formula, symmetry, method, result, measured
Sr2Ir4GaGe3, "P-4m2, No. 115", DFT-r2SCAN, quadrupole coupling size (Ga) 7.93 MHz; highest NQR line (Ga) 3.97 MHz, -
Rb3Na2UF9, P-3m1, r2SCAN+U, magnetisation 0.086 T, -
Y6RhIr5, "Cmmm, No. 65", DFT-r2SCAN, states at the Fermi level per eV per atom of its element (Y 4d) 0.13; states at the Fermi level per eV per atom of its element (Rh 4d) 0.45; states at the Fermi level per eV per atom of its element (Ir 5d) 0.29, -
KLiTiI6, "P312, No. 149", r2SCAN+rVV10, "electrons per atom (filled shells, K 3p) 6.0; band centre from the valence band top (filled shells, K 3p) -12.87 eV; electrons per atom (filled shells, Ti 3d) 2.6; band centre from the valence band top (filled shells, Ti 3d) -2.15 eV; electrons per atom (filled shells, I 5p) 5.4; band centre from the valence band top (filled shells, I 5p) -1.42 eV", -
BiVO4, Cmcm, r2SCAN shifted to the HSE06 gap+SOC, refractive index at 589 nm (along a) 2.30; refractive index at 589 nm (along b) 2.29; refractive index at 589 nm (along c) 2.39, "BiVO4 (phase not stated): refractive index = 2.45 (at 670 nm, mean index)"
Hf2Co2Ir2ZnAl, "P-4m2, No. 115", DFT-r2SCAN, mean Bader basin volume (Hf) 12.0 Å³; mean Bader basin volume (Co) 14.0 Å³; mean Bader basin volume (Ir) 23.9 Å³; mean Bader basin volume (Zn) 11.8 Å³; mean Bader basin volume (Al) 6.3 Å³, -
BaSr2Te3, "Immm, No. 71", r2SCAN+rVV10, field gradient Vzz (Ba) -2.23 ×10²¹ V/m²; field gradient's asymmetry (Ba) 0.70; quadrupole coupling size (Ba) 12.7 MHz; highest NQR line (Ba) 6.86 MHz; field gradient Vzz (Sr) 0.89 ×10²¹ V/m²; field gradient's asymmetry (Sr) 0.41, -
In15GaSn4, "P4/mmm, No. 123", DFT-r2SCAN, absorption of a small sphere in water (400 to 700 nm) 4.0 μm²/μm³; absorption of a small sphere in water (700 to 1350 nm) 1.1 μm²/μm³, -
ScZr4As5, Immm, DFT-r2SCAN, wavelength (dip in reflectance) 640 nm; reflectance (dip in reflectance) 35 %, -
ScAu8Zn4, "I4/mmm, No. 139", DFT-r2SCAN, energy of formation -0.31 eV/atom, -
Ni6Ge2P, P-62m, DFT-r2SCAN, absorption of a small sphere in water (400 to 700 nm) 17 μm²/μm³; absorption of a small sphere in water (700 to 1350 nm) 3.5 μm²/μm³, -
Nb6MnAs2, "P-62m, No. 189", DFT-r2SCAN, largest spin moment within a sphere 1.22 μB, -